DFT results

Calculations on a Re_Si center in α-quartz silica (charge -1, spin 2, about C2 symmetry, nucleus: Si with 4 O at 1.57 to 1.63 Å, 3.31 Å from the atom with the most spin, mean of 2 alike) with HSE (remark: the ground state is unsure) yield a net unpaired spin inside the atomic Voronoi polyhedron of 0.014 electrons, a N_s↑ − N_s↓ in the atom's PAW sphere of 0.004 electrons, a site-projected net spin of p character (PAW sphere) of 0.006 electrons and a d-projected spin magnetization within the atom's PAW sphere of 0.005 electrons.
With HSE06-D3(BJ)//r²SCAN+rVV10, we obtain for the reaction Hf* + 4 Cl* + 4 H2(g) → Hf vacancy + HfH4(g) + 4 HCl(g) at a top Hf atom (originally bonded to 4 O and 3 Cl) on chlorinated (-111)-oriented slab of monoclinic HfO2 with 9.2 × 10¹⁴ chlorine atoms per cm² (surface unit cell of 1.31 nm²) (remark: r2SCAN+rVV10 missed its lab check on which materials etch; includes the strain of a crowded layer; may include a rearrangement of the surface) an overall reaction energy per atom removed of 10.19 eV.
Calculations on an O atom (bonded to 3 Ga; 2.78 Å from the defect) at interstitial H (charge -1; as H on metal; nearest metals Ga at 1.6 Å, Ga at 1.9 Å, Ga at 2.6 Å, Zn at 2.7 Å and Zn at 3.2 Å) in amorphous Ga-Zn oxide (Ga:Zn = 2:1) with HSE06 on r²SCAN geometries (remark: such values missed their lab check; a learned potential made the glass; usually not the lowest form at this charge) yield a NQCC C_Q for ¹⁷O of 6.10 MHz.
With a collision-limit estimate on ωB97M(2)//PBE0-D3(BJ), we obtain for the gas-phase reaction TeMe(OtBu) → TeMe + OtBu (remark: not checked against measurements; spin-orbit coupling is treated only roughly) an upper bound on log10(k∞/s⁻¹) at 200 °C of -6.2, an upper bound on log10(k∞/s⁻¹) at 300 °C of -1.9 and an upper bound on log10(k∞/s⁻¹) at 400 °C of 1.2.
With optB88-vdW//rev-vdW-DF2, we obtain for a (102)-oriented surface of dinickel silicide (Ni2Si) (space group #62) (outer planes as cut: Ni/Si/Si/Si at depths of 0.0/0.2/0.3/0.4 Å, axes: 5.0 × 3.7 × 7.0 Å) (remark: not checked against measurements) an E_surf (at mid-range chemical potentials) of 1.95 J/m².
With harmonic transition-state theory on rev-vdW-DF2, we obtain for the reaction Al(CH3)Cl* → Al(CH3)* + Cl* on W(110) (remark: this method missed its lab check on barriers; a bond is so stretched that an adsorbate may be little more than its pieces) a log10(k_f/s⁻¹) at 200 °C of 12.2, a log10(k_f/s⁻¹) at 300 °C of 12.2 and a log10(k_f/s⁻¹) at 400 °C of 12.3.
With DD-RSH-CAM, we obtain for a Ru_W center in 2H-tungsten diselenide an E_ZPL (electron capture, initial charge +1) of 1.02 eV, a Franck–Condon relaxation energy on electron trapping by the +1 charge state of 0.17 eV, a ⟨ħω⟩ (e⁻ capture, initial q = +1) of 17 meV, a lower limit of the Huang-Rhys parameter for electron capture at q = +1 of 9.7, a classical electron capture barrier for charge state +1 of 1.08 eV and an emission peak energy for radiative electron capture in charge state +1 of 0.85 eV.
With rev-vdW-DF2, we obtain for gaseous Cu3(C5H7N2)3 (C5H7N2 has SMILES Cc1cc(C)[n-]n1) (from the crystal with space group P-1, 2 formula units per primitive cell) a magnitude of the molecular dipole of 0.01 D and a mean Cu-N bond length of 1.842 Å.
Calculations on an O atom (bonded to C and Ti; accepting an H bond from O; one of 3 alike) of intact adsorbed Ti(OMe)4 on amorphous Al2O3 surface at a coverage of 7.2 OH per nm² (surface concentration Γ = 0.90 nm⁻²) with r²SCAN+rVV10 (remark: one small patch, and a learned potential made the glass; the surface is metastable, as it has a lower form) yield a bond length d(O-C) of 1.42 Å, a bond length d(O-Ti) of 1.83 Å, a H···A distance as acceptor A in O–H···A of 1.65 Å and a vertical distance above the highest heavy atom of the adsorbate-free surface of -0.2 Å.
Calculations on OH⁻-mediated Si–Ge bond scission in the SiGe model cluster SiH(GeH3)2-GeH3 in water (3 added explicit waters, c(etchant) = 1 mol/L, along the associative path) with LC-ωPBE-D3(BJ)/SMD//B3LYP-D4 (remark: this method missed its lab check; ωB97M-V's barriers for Ge and SiGe are far above those from measured etch rates) yield an overall free-energy barrier ΔG‡ (25 °C, largest climb from the reactants or any earlier minimum) of 64.9 kJ/mol and a common logarithm of the transition-state theory (TST) rate per bond per second in 1 molar etchant at 25 °C of 1.4.
With r²SCAN+rVV10, we obtain for the etch step (*Si)3SiF + H2O(g) → (*Si)2SiF(OH) + *SiH (H2O breaking the Si-Si back bond) on Si(111):F (1 F per top Si) (1.15 nm² supercell) a difference in outward supercell dipole between the transition state and the starting surface (TS minus surface) of 0.36 e Å, a Hirshfeld charge of the reacting O in the TS of -0.15 e, a Hirshfeld charge of the reacting H in the TS of 0.04 e and an outward supercell dipole with surface-bound products minus that of the starting surface of 0.26 e Å.
Calculations on one iridium atom on an unsupported, defect-free hexagonal bilayer of SiO2 with r²SCAN+rVV10 (remark: not checked against measurements; the top is a crossing of two electronic states; assumes that the spin changes freely) yield a cross-layer diffusion barrier from the global-minimum site of 1.26 eV.
Calculations on the gas-phase abstraction SiH3CH3 + OH → SiH2CH3 + H2O with r²SCAN-D4//ωB97X-D3(BJ) yield a Δ_rH(298 K) of -107.9 kJ/mol.
Calculations on an extra Zn atom in amorphous phosphosilicate with eight Si per P (charge state +2, averaged over the lowest-energy site in each cell) with r²SCAN (remark: the glass is a bond-switching model) yield a Zn Bader charge of 1.43 e and a net spin moment of 0 μ_B.
With ωB97M-V//ωB97X-D3(BJ), we obtain for the gas-phase dissociation Si(NMe2)2(OMe)⁺ → Si(NMe2)2⁺ + OCH3 (remark: not checked against measurements) a D(0 K) of 5.12 eV.
Calculations on an In atom (bonded to 5 O at 2.01 to 2.27 Å) in low-density a-InGaZnO4 (ρ = 4.75 g/cm³) (undefected host, quenched structure no. 4) with r²SCAN with semicore states (remark: such values missed their lab check, which had only other elements; a learned potential made the glass) yield a C_Q (e²qQ/h) of ¹¹⁵In of -201 MHz.